Simulation summary

## Mo2NbS5Se (space group Cm, #8)
r2SCAN+D3(BJ) results
DOS within ~0.2 eV of EF: 0.301 states/eV per atom

## RhMg2Sr (space group R3m, #160), (11-20) facet, 11.5 Å film
HISS results
DOS within ~0.2 eV of EF: 0.397 states/eV per atom

## chromium monogermanide (CrGe), (10-10) film, about 12 Å thick, with Ga for the outermost Ge
HISS results
DOS within ~0.2 eV of EF: 0.332 states/eV per atom

## CoAl3 (space group P63/mmc), (0001) surface, 3.7 Å film
rVV10 results
DOS within ~0.2 eV of EF: 0.839 states/eV per atom
spin polarization near the Fermi level: 56.06 %
maximum spin magnetic moment on a single atom: 0.454 μ_B

## NiFe3Mn (space group I4mm, #107)
r²SCAN results
DOS within ~0.2 eV of EF: 0.736 states/eV per atom
spin polarization near the Fermi level: -60.58 %
maximum spin magnetic moment on a single atom: 3.349 μ_B

## ScAuZnAl, (110) film, about 9 Å thick, with Li for the outermost Zn
WC results
DOS within ~0.2 eV of EF: 0.589 states/eV per atom

## Ti3Se4 (space group C2/m, #12)
r²SCAN results
DOS within ~0.2 eV of EF: 0.819 states/eV per atom

## GaInAsSb (space group P4mm, #99)
r²SCAN results
DOS within ~0.2 eV of EF: 0.342 states/eV per atom
average Fermi velocity: 8.461 10⁵ m/s

## TiZr2Mg2 (space group I4/mmm, #139), (110) facet, 6.4 Å film
r²SCAN results
DOS within ~0.2 eV of EF: 1.280 states/eV per atom

## Ga2Co3Ge2 (space group Immm, #71), (100) facet, 9.7 Å film
r²SCAN results
DOS within ~0.2 eV of EF: 0.695 states/eV per atom

## Pd5Pt (space group C2/m, #12), (010) facet, 16.5 Å film
r2SCAN+SOC results
DOS within ~0.2 eV of EF: 1.951 states/eV per atom

## Pt2PdIn4 (space group R-3m), (10-11) surface, 7.2 Å film
HSE results
remark: doubtful: the k-mesh, or the interpolation on it, may be too coarse
DOS within ~0.2 eV of EF: 0.355 states/eV per atom